{"formula": "polar orthorhombic (Pca21) HfO₂ with Al on 3.12% of the cation sites and F on 1.56% of the anion sites", "case": "zero stress, single Hf₃₁AlO₆₃F SQS, homogeneous polarization switching via Pbcm, O ions crossing the cation planes", "xc": "DFT (r2SCAN)", "remark": "the same calculation in r2SCAN+rVV10 missed its lab check; real films switch at far lower fields", "intrinsic coercive field from the maximum slope of the switching path, forward [MV/cm]": 16.2, "intrinsic Ec from the steepest slope of the path (backward) [MV/cm]": 16.2}
{"formula": "H₂O₂ + Si(OH)₃(OSi(OH)₃) → Si(OH)₃(OOH) + Si(OH)₄ (in water)", "case": "1 molar in pure water, molecules treated as undissociated, explicit solvent omitted", "xc": "LC-ωPBE-D3(BJ)/SMD//B3LYP-D4", "remark": "checked against only a few measurements", "ΔG_rxn at 25 °C [kJ mol⁻¹]": 28.0}
{"formula": "a-InGaZnO (In:Ga:Zn = 1:3:2)", "case": "Zn atom (bonded to 4 O; 3.50 Å from the defect) at an O vacancy (charge +2; the missing O was bonded to 1 In, 1 Ga and 1 Zn; nearest metals Zn at 2.4 Å, In at 2.9 Å, Ga at 3.2 Å, Ga at 3.3 Å and Ga at 3.4 Å)", "xc": "DFT (r2SCAN)", "remark": "such values missed their lab check; a learned potential made the glass", "⁶⁷Zn quadrupole coupling constant (C_Q) [MHz]": -17.3, "EFG asymmetry parameter η": 0.71}
{"formula": "the gas-phase reaction PF2 → PF + F", "xc": "PBE0-D3(BJ)", "bond dissociation enthalpy, ΔH_298 [kJ mol⁻¹]": 488.7, "reaction entropy change at 298 K, 1 bar [J/(mol K)]": 121}
{"formula": "clean Si(111)-2×2 with adatoms", "case": "band of the wag of BH2 bonded to Si (one mode per cell) at the reacting site after the step BH3(g) → BH2* + H* (at an adatom and the nearest rest atom (bare Si and bare Si)), simulation cell of 1.5 nm²", "xc": "r2SCAN+rVV10", "remark": "the product may have lower forms", "harmonic normal-mode frequency [cm^-1]": 879, "harmonic wavenumber ν̃ of the deuterated analogue (D instead of H) [cm^-1]": 698}
{"formula": "cubic CoSi₂ (cobalt disilicide)", "sg": "Fm3̄m, #225", "case": "fluorite-type structure, in uniaxial strain normal to (100), lateral lattice held", "xc": "DFT (r2SCAN)", "remark": "run without spin, though a magnetic state lies lower at the highest stress", "volumetric strain at a tensile strain of 1.2% [%]": 1.2, "volumetric strain at a tensile strain of 3% [%]": 3.0, "volumetric strain at a tensile strain of 6% [%]": 6.0, "volumetric strain at a tensile strain of 9% [%]": 9.0, "volumetric strain at a tensile strain of 12% [%]": 12.0, "volumetric strain at a tensile strain of 15% [%]": 15.0}
{"formula": "Ga substituting for one Si atom at a depth of 4.4 Å in Si-terminated tetragonal WSi₂(112)", "xc": "rev-vdW-DF2", "Ga height above the topmost atoms of the clean surface [Å]": -4.38, "Ga displacement from the ideal lattice site [Å]": 0.04, "Ga–Si nearest-neighbour distance [Å]": 2.62, "Ga–W nearest-neighbour distance [Å]": 2.64, "Bader charge of the gallium atom [e]": 0.12, "maximum displacement of the host atoms [Å]": 0.24}
{"formula": "pair of neutral He and Mg atoms in vacuum", "case": "lowest electronic state found, interaction energy divided by the bare nuclear Coulomb repulsion", "xc": "scalar-relativistic r2SCAN", "remark": "not checked against measurements", "V(r)/[Z₁Z₂e²/(4πε₀r)] at a separation of 0.6 Å": 0.110, "V(r)/[Z₁Z₂e²/(4πε₀r)] at a separation of 0.7 Å": 0.0823, "V(r)/[Z₁Z₂e²/(4πε₀r)] at a separation of 0.8 Å": 0.0601, "V(r)/[Z₁Z₂e²/(4πε₀r)] at a separation of 0.9 Å": 0.0435, "V(r)/[Z₁Z₂e²/(4πε₀r)] at a separation of 1 Å": 0.0317, "V(r)/[Z₁Z₂e²/(4πε₀r)] at a separation of 1.1 Å": 0.0233}
{"formula": "orthorhombic OsNbTe₄", "sg": "Pmn2₁, #31", "case": "r2SCAN-relaxed structure, a < b < c", "xc": "hybrid DFT (HSE06)", "remark": "without dispersion, so weakly bound layers or chains may lie too far apart", "ballistic conductance per unit area across the (111) plane [×10¹⁵ S/m²]": 0.198}
{"formula": "beta-ZrF₄ (1̄11)", "case": "reaction Zr(acac)* + 3 F* → Zr vacancy + ZrF3(acac)(g) at a top Zr atom (originally bonded to 6 F), cell area 1.80 nm²", "xc": "ωB97M-V//r2SCAN+rVV10", "remark": "not checked against measurements", "desorption energy of the volatile etch product [eV]": 2.92}
{"formula": "α-cristobalite SiO₂(101) with a surface NH₂ density of 4.9 nm⁻²", "case": "band of the symmetric N-H stretch of weakly hydrogen-bonded NH2 bonded to Si (the higher in wavenumber of 2 such; 4 modes per cell), simulation cell of 1.6 nm²", "xc": "DFT (PBEsol)", "remark": "one of several forms of this termination", "average length of the stretching bonds [Å]": 1.032}
{"formula": "rocksalt magnesium oxide", "case": "substitutional B on the Mg site neighboring an O-site vacancy (B_{Mg}–V_{O}), q = +3, point group Cs", "xc": "PBEsol at r2SCAN's lattice", "mean separation of the defect's boron atom from 3 neighbouring oxygen atoms [Å]": 1.410}
{"formula": "tetragonal Ga₁₆Co₃Y₄", "sg": "P4/mmm, #123", "case": "r2SCAN-optimized geometry", "xc": "r2SCAN + SOC", "ρλ along the a axis at constant λ [×10⁻¹⁶ Ω m²]": 30.6, "(ρ₀λ)_c, constant mean free path [×10⁻¹⁶ Ω m²]": 105, "ρλ (constant λ, from direction-averaged σ) [×10⁻¹⁶ Ω m²]": 40.1}
{"formula": "single In adatom on 1L-MoS₂", "xc": "DFT (PBEsol)", "remark": "the same calculation in r2SCAN+rVV10 missed its lab check on metal adatoms", "energy change on adsorbing an isolated atom on the surface (negative if bound) [eV]": -1.298}
{"formula": "a-InGaZnO (In:Ga:Zn = 1:1:2)", "case": "O atom (neighbours Zn at 1.98 Å (which has 5 O), Zn at 2.03 Å (3 O), Ga at 2.05 Å (5 O), In at 2.09 Å (4 O); 2.38 Å from the defect) at an O vacancy holding one H (charge 0; as H on metal; the missing O was bonded to 1 In and 2 Zn; nearest metals In at 1.6 Å, Zn at 2.2 Å, Zn at 2.4 Å, Zn at 3.1 Å and Ga at 3.4 Å)", "xc": "HSE06 on r2SCAN geometries", "remark": "a learned potential made the glass; it may ionize in a larger cell; this form is never the stable one in HSE06", "local s spin magnetization inside the PAW sphere [electrons]": 0.006, "p-orbital spin population in the atom's PAW sphere [electrons]": 0.081}
{"formula": "AlN(0001) slab in which three of every four top aluminum atoms carry NH₂ and the fourth carries NH₃", "case": "tetrakis(dimethylamido)molybdenum adsorbed, supercell area of 1.00 nm²", "xc": "r2SCAN+rVV10", "remark": "the polar slab has an unscreened field", "minimum adsorbate–surface H–H distance [Å]": 2.27, "q_Bader of the adsorbed molecule [e]": -0.01}